## AgCuNiSn (F$\bar{4}$3m, No. 216)
GGA-PBEsol results
heat of formation: 0.07 eV atom⁻¹

## ordered Sn$_{0.25}$Si$_{0.75}$ (R3m, No. 160)
GFN1-xTB (tight binding) results
remark: without LO-TO splitting
highest Γ-point phonon frequency: 458 cm^-1

## Ru, +2.25% biaxial (0001) strain at constant perpendicular cell length
GGA-PBEsol results
wavenumber of the lowest-lying optical phonon at the Brillouin zone centre (negative if imaginary): 188.0 cm^-1

## C (Fd$\bar{3}$m, No. 227)
HSE results
calculated bandgap energy: 5.36 eV
lab value: band gap 5.47 eV (diamond, 300 K)

## ordered Ge$_{0.75}$Si$_{0.25}$O$_2$ (P2/m, No. 10), ε$_{biax}$ = +0.8% in the (010) plane
PW91 results
harmonic mean of the directional hole effective masses: 1.332 m₀

## ordered Hg$_{0.5}$Zn$_{0.5}$Se$_{0.5}$Te$_{0.5}$ (R3m, No. 160)
GGA-PBE results
heat of formation: -0.32 eV atom⁻¹

## AlB$_3$Sb$_4$ (P$\bar{4}$3m, No. 215)
LDA results
average volume per atom: 20.1 A^3/atom

## InBSb$_2$ (R3m, No. 160)
LDA results
elastic stiffness constant C$_{13}$: 47.29 GPa
elastic stiffness constant C$_{33}$: 136.5 GPa
elastic stiffness constant C$_{44}$: 24.91 GPa
Poisson's ratio (Hill): 0.322
empirical Vickers hardness estimate: 3.557 GPa
aggregate compressional wave velocity V$_P$: 3.830 km s⁻¹

## kesterite-type Cu$_2$ZnGeTe$_4$
r²SCAN results
remark: doubtful: the gap is so narrow that the bands may be crossed or inverted
calculated minimum vertical band gap: 0.186 eV

## MoTe$_2$, 2D slab
GGA-PBE results
electron affinity (EA): 3.78 eV

## LiNaCo2O4 (C2/m)
GGA-PBEsol results
average volume per atom: 8.6 A^3/atom

## Cs$_3$BiCl$_6$ (Fm$\bar{3}$m, No. 225)
LDA results
calculated bandgap energy: 3.68 eV

## Na3PS2Se2 (P21)
LAK results
remark: doubtful: it includes the strain energy of another functional's geometry
ΔE vs. Fmm2 order: 8.019 meV/atom

## YSc$_2$In$_2$N$_5$ (R$\bar{3}$m, No. 166), ε$_{biax}$ = +0.8% in the (0001) plane
GGA-PBEsol results
average volume per atom: 12.5 A^3/atom

## TiNbVN3 (C2/m)
revTPSS results
DOS near E$_F$ (about ±0.4 eV): 0.523 states/eV per atom

## ordered W$_{0.5}$Mo$_{0.5}$N (P$\bar{6}$m2, No. 187), +2% biaxial (0001) strain at constant perpendicular cell length
GGA-PBE results
DOS near E$_F$ (about ±0.2 eV): 0.592 states/eV per atom
mean Fermi speed: 5.760 10⁵ m/s
strain energy per atom: 19.06 meV/atom
average of the two in-plane principal stresses (tension taken as positive): 14.42 GPa